{"formula": "zinc oxide", "sg": "P6_3mc, hexagonal", "case": "1/3[1-100](0001) slip, glide set", "xc": "LDA on r2SCAN geometries", "remark": "not checked against measurements", "unstable stacking fault energy (relaxed only along the normal) [mJ/m²]": 1062, "fault energy after the whole slip (relaxed only along the normal) [mJ/m²]": 52.6}
{"formula": "SiC", "sg": "F-43m", "case": "slip by 1/6[11-2] on (111), in the glide set, with 10×10²⁰ free electrons per cm³", "xc": "LDA on r2SCAN geometries", "remark": "not checked against measurements", "unstable stacking fault energy (relaxed only along the normal) [mJ/m²]": 3043, "fault energy after the whole slip (relaxed only along the normal) [mJ/m²]": 62.1}
{"formula": "Pt3Ti", "sg": "Pm-3m, cubic", "case": "1/6[11-2](111) slip, interlayer distance across the slip plane: 2.26 Å", "xc": "r²SCAN", "remark": "not checked against measurements; this method probably overstates the magnetism; the energy rises all the way to the end", "unstable stacking fault energy (relaxed only along the normal) [mJ/m²]": 610, "fraction of the slip at the energy's maximum (relaxed only along the normal)": 1}
{"formula": "cobalt aluminide", "sg": "Pm-3m, cubic", "case": "1/2[11-1](112) slip", "xc": "PBEsol on r2SCAN geometries", "remark": "not checked against measurements", "unstable stacking fault energy (relaxed only along the normal) [mJ/m²]": 1433, "fault energy after the whole slip (relaxed only along the normal) [mJ/m²]": 1486}
{"formula": "molybdenum disilicide", "sg": "I4/mmm, tetragonal", "case": "1/2[1-11](110) slip, interlayer distance across the slip plane: 2.26 Å", "xc": "r²SCAN", "remark": "not checked against measurements", "unstable stacking fault energy (also relaxed sideways) [mJ/m²]": 2238, "fraction of the slip at the energy's maximum (also relaxed sideways)": 0.72}
{"formula": "silicon", "sg": "Fd-3m, cubic", "case": "1/2[1-10](111) slip, glide set", "xc": "HSE06 on r2SCAN geometries", "remark": "not checked against measurements; the cell has little or no gap", "unstable stacking fault energy (also relaxed sideways) [mJ/m²]": 1992}
{"formula": "molybdenum monocarbide", "sg": "P-6m2, hexagonal", "case": "1/3[2-1-10](01-11) slip", "xc": "RPBE on r2SCAN geometries", "remark": "not checked against measurements", "unstable stacking fault energy (relaxed only along the normal) [mJ/m²]": 2769}
{"formula": "boron arsenide", "sg": "F-43m, cubic", "case": "1/2[1-10](111) slip, shuffle-type slip, 10×10²⁰ e⁻/cm³ of free carriers", "xc": "HSE06 on r2SCAN geometries", "remark": "not checked against measurements", "unstable stacking fault energy (also relaxed sideways) [mJ/m²]": 2637}
{"formula": "gallium phosphide", "sg": "P6_3mc, hexagonal", "case": "1/3[-12-10](10-10) slip, narrowly spaced planes, interplanar spacing 1.11 Å", "xc": "PBEsol on r2SCAN geometries", "remark": "not checked against measurements", "unstable stacking fault energy (also relaxed sideways) [mJ/m²]": 1784}
{"formula": "germanium", "sg": "Fd-3m, cubic", "case": "1/6[11-2](111) slip, glide set, n = 10×10²⁰ cm⁻³", "xc": "LDA on r2SCAN geometries", "remark": "not checked against measurements", "unstable stacking fault energy (relaxed only along the normal) [mJ/m²]": 1591, "fault energy after the whole slip (relaxed only along the normal) [mJ/m²]": 58.8}
{"formula": "Ir3Ta", "sg": "Pm-3m, cubic", "case": "1/2[1-10](111) slip, interlayer distance across the slip plane: 2.25 Å", "xc": "PBEsol on r2SCAN geometries", "remark": "not checked against measurements", "unstable stacking fault energy (relaxed only along the normal) [mJ/m²]": 1861, "fault energy after the whole slip (relaxed only along the normal) [mJ/m²]": 875}
{"formula": "GaN", "sg": "P63mc", "case": "slip by 1/3[1-100] on (0001), in the glide set, with 2×10²⁰ free holes per cm³", "xc": "PBEsol on r2SCAN geometries", "remark": "not checked against measurements", "unstable stacking fault energy (relaxed only along the normal) [mJ/m²]": 1790, "fault energy after the whole slip (relaxed only along the normal) [mJ/m²]": 42.7}
{"formula": "rhodium aluminide", "sg": "Pm-3m, cubic", "case": "1/2[11-1](112) slip", "xc": "RPBE on r2SCAN geometries", "remark": "not checked against measurements; the energy rises all the way to the end", "unstable stacking fault energy (relaxed only along the normal) [mJ/m²]": 1356}
{"formula": "gallium arsenide", "sg": "F-43m, cubic", "case": "1/2[1-10](111) slip, shuffle-type slip, interplanar direction extended by 3%, energy counted with the work against the fixed normal stress", "xc": "r²SCAN", "remark": "not checked against measurements", "unstable stacking fault energy (relaxed only along the normal) [mJ/m²]": 1304, "fraction of the slip at the energy's maximum (relaxed only along the normal)": 0.5, "greatest restoring stress (relaxed only along the normal) [GPa]": 10.79}
{"formula": "osmium", "sg": "P6_3/mmc, hexagonal", "case": "1/3[2-1-10](0001) slip", "xc": "r²SCAN", "remark": "not checked against measurements", "unstable stacking fault energy (relaxed only along the normal) [mJ/m²]": 2021, "fraction of the slip at the energy's maximum (relaxed only along the normal)": 0.5, "greatest restoring stress (relaxed only along the normal) [GPa]": 30.23}
{"formula": "carbon", "sg": "Fd-3m, cubic", "case": "1/2[1-10](111) slip, shuffle-set slip, in-plane biaxial strain of −2% (negative = compressive)", "xc": "PBEsol on r2SCAN geometries", "remark": "not checked against measurements", "unstable stacking fault energy (also relaxed sideways) [mJ/m²]": 8990}
{"formula": "ZnSe", "sg": "F-43m", "case": "slip by 1/2[1-10] on (111), in the shuffle set, with 2×10²⁰ free holes per cm³", "xc": "r²SCAN", "remark": "not checked against measurements", "unstable stacking fault energy (also relaxed sideways) [mJ/m²]": 753, "fraction of the slip at the energy's maximum (also relaxed sideways)": 0.5}
{"formula": "ZnTe", "sg": "F-43m", "case": "slip by 1/2[1-10] on (111), in the shuffle set, under 2% tensile biaxial strain in the plane", "xc": "r²SCAN", "remark": "not checked against measurements", "unstable stacking fault energy (relaxed only along the normal) [mJ/m²]": 792, "fraction of the slip at the energy's maximum (relaxed only along the normal)": 0.5, "greatest restoring stress (relaxed only along the normal) [GPa]": 6.09}
{"formula": "indium", "sg": "I4/mmm, tetragonal", "case": "1/2[11-1](011) slip", "xc": "PBEsol on r2SCAN geometries", "remark": "not checked against measurements", "unstable stacking fault energy (relaxed only along the normal) [mJ/m²]": 83.8}
{"formula": "aluminum arsenide", "sg": "F-43m, cubic", "case": "1/2[1-10](111) slip, shuffle-type slip, 10×10²⁰ e⁻/cm³ of free carriers", "xc": "PBEsol on r2SCAN geometries", "remark": "not checked against measurements", "unstable stacking fault energy (relaxed only along the normal) [mJ/m²]": 875}
{"formula": "cadmium telluride", "sg": "F-43m, cubic", "case": "1/2[1-10](111) slip, glide set", "xc": "LDA on r2SCAN geometries", "remark": "not checked against measurements", "unstable stacking fault energy (relaxed only along the normal) [mJ/m²]": 1805}
{"formula": "titanium disilicide", "sg": "Cmcm, orthorhombic", "case": "[100](001) slip, interlayer distance across the slip plane: 1.78 Å, short axis a, intermediate axis c, long axis b", "xc": "r²SCAN", "remark": "not checked against measurements", "unstable stacking fault energy (relaxed only along the normal) [mJ/m²]": 1904, "fraction of the slip at the energy's maximum (relaxed only along the normal)": 0.5, "greatest restoring stress (relaxed only along the normal) [GPa]": 24.14}
{"formula": "Mg", "sg": "P63/mmc", "case": "slip by 1/3[-1-123] on (11-22)", "xc": "PBEsol on r2SCAN geometries", "remark": "not checked against measurements", "unstable stacking fault energy (also relaxed sideways) [mJ/m²]": 401}
{"formula": "indium antimonide", "sg": "F-43m, cubic", "case": "1/6[11-2](111) slip, glide set, biaxially compressed by 2% parallel to the slip plane", "xc": "PBEsol on r2SCAN geometries", "remark": "not checked against measurements", "unstable stacking fault energy (relaxed only along the normal) [mJ/m²]": 935, "fault energy after the whole slip (relaxed only along the normal) [mJ/m²]": 31.9}
{"formula": "aluminum antimonide", "sg": "F-43m, cubic", "case": "1/6[11-2](111) slip, glide set, p = 10×10²⁰ cm⁻³", "xc": "HSE06 on r2SCAN geometries", "remark": "not checked against measurements", "unstable stacking fault energy (relaxed only along the normal) [mJ/m²]": 815, "fault energy after the whole slip (relaxed only along the normal) [mJ/m²]": 20.9}
{"formula": "beryllium oxide", "sg": "P6_3mc, hexagonal", "case": "1/3[-12-10](10-10) slip, interlayer gap 1.51 Å at the cut, pre-compressed by 3% along the slip-plane normal, stress held constant and its work counted", "xc": "LDA on r2SCAN geometries", "remark": "not checked against measurements", "unstable stacking fault energy (relaxed only along the normal) [mJ/m²]": 3108}
{"formula": "zirconium", "sg": "P6_3/mmc, hexagonal", "case": "1/3[-1-123](11-22) slip", "xc": "LDA on r2SCAN geometries", "remark": "not checked against measurements", "unstable stacking fault energy (relaxed only along the normal) [mJ/m²]": 1009}
{"formula": "zinc sulfide", "sg": "F-43m, cubic", "case": "1/6[11-2](111) slip, glide set, 3% compressive strain normal to the slip plane, including the work done against the constant normal stress", "xc": "r²SCAN", "remark": "not checked against measurements", "unstable stacking fault energy (relaxed only along the normal) [mJ/m²]": 896, "fraction of the slip at the energy's maximum (relaxed only along the normal)": 0.5, "greatest restoring stress (relaxed only along the normal) [GPa]": 13.52, "fault energy after the whole slip (relaxed only along the normal) [mJ/m²]": 22.0}
{"formula": "titanium monosilicide", "sg": "Pnma, orthorhombic", "case": "[100](010) slip, interplanar spacing at the slip plane 1.82 Å, lattice parameters b < c < a", "xc": "r²SCAN", "remark": "not checked against measurements; this method probably overstates the magnetism", "unstable stacking fault energy (relaxed only along the normal) [mJ/m²]": 2349, "fraction of the slip at the energy's maximum (relaxed only along the normal)": 0.28, "greatest restoring stress (relaxed only along the normal) [GPa]": 24.64}
{"formula": "IrAl", "sg": "Pm-3m, cubic", "case": "[001](110) slip, 3% compressive strain normal to the plane, including the work done against the constant normal stress", "xc": "LDA on r2SCAN geometries", "remark": "not checked against measurements", "unstable stacking fault energy (relaxed only along the normal) [mJ/m²]": 2456}
{"formula": "trinickel silicide", "sg": "Pm-3m, cubic", "case": "1/6[11-2](111) slip, interlayer distance across the slip plane: 2.00 Å", "xc": "RPBE on r2SCAN geometries", "remark": "not checked against measurements; the energy rises all the way to the end", "unstable stacking fault energy (relaxed only along the normal) [mJ/m²]": 604}
{"formula": "indium arsenide", "sg": "F-43m, cubic", "case": "1/6[11-2](111) slip, glide set, 3% tensile strain normal to the slip plane, including the work done against the constant normal stress", "xc": "HSE06 on r2SCAN geometries", "remark": "not checked against measurements; the cell has little or no gap", "unstable stacking fault energy (relaxed only along the normal) [mJ/m²]": 972, "fault energy after the whole slip (relaxed only along the normal) [mJ/m²]": 27.4}